According to r²SCAN, Ir₆ZnGa₅ (Immm) has a modulus of rigidity (G) of 95 GPa and a tensile modulus of 254 GPa. According to r²SCAN, LiHfRh4Ga2 (P4/mmm) has a bulk modulus B of 184 GPa.